First-principles data

trigonal C1 Si3 in No. 156 / GGA-PBEsol / mean density of states in a window of roughly ±0.2 eV centred on EF 0.250 states/eV per atom / Fermi-surface average of vF 5.639 10⁵ m/s
grattarolaite (Fe3PO7) / GGA-PBEsol (remark: not the ground state; without LO-TO splitting) / highest Γ-point phonon frequency 1020 cm-1
rhombohedral Al3 N8 Sc5 in No. 166 / GGA-PBEsol / direction-averaged hole mass mh (harmonic mean) 0.441 m_e
HgBr in I4/mmm, +0.8% uniaxial strain along [100] / r2SCAN+D3(BJ) / calculated energy band gap 2.18 eV
triclinic Nb1 O5 Ta1 in No. 1, 67% unlike-species pairs, P1 ordering / GGA-PBEsol (remark: doubtful: the cells may differ in a second way, such as a distortion that only some of them made, so their differences needn't come from the stated change) / density 6.069 g/cm³ / mean nearest-neighbour (NN) spacing 1.884 Å
monoclinic Cd4 Mg1 O8 Zn3 in No. 6, uniaxial strain ε = -2.4% along [001] / SevenNet-0 (machine-learned potential) / volume per atom 14.5 A^3/atom
Ca2AsCl in P3m1 / PET-MAD-S 1.6 (machine-learned potential) / second-order elastic constant C44 2.98 GPa / Poisson's ratio (Voigt–Reuss–Hill average) 0.377
tetragonal zirconium oxide (ZrO2) in No. 137, +1.2% (001) biaxial strain / PET-OMAD-S (machine-learned potential) / wavenumber of the lowest-lying optical phonon at the Brillouin zone centre (negative if imaginary) 98.80 cm-1
Ti2Pt2SiGe in P-4m2, -3.6% uniaxial strain along [100], other dimensions held / GGA-PBEsol / mean nearest-neighbour (NN) spacing 2.494 Å / shortest Pt–X distance (X in the first shell) 2.477 Å / distance from platinum to the furthest atom in its first coordination sphere 2.553 Å
LaPbAlNbO6 in F-43m / r²SCAN / cell length a 7.849 Å / density 7.721 g/cm³ / mean nearest-neighbour (NN) spacing 2.088 Å / shortest Nb–X distance (X in the first shell) 2.024 Å / distance from niobium to the furthest atom in its first coordination sphere 2.024 Å
orthorhombic Al1 B3 N4 in No. 44, under 1 GPa pressure / GFN1-xTB (tight binding) / calculated energy band gap 0.57 eV
MgZnO2 in Pm / GGA-PBEsol / shortest Zn–X distance (X in the first shell) 1.969 Å / distance from zinc to the furthest atom in its first coordination sphere 1.987 Å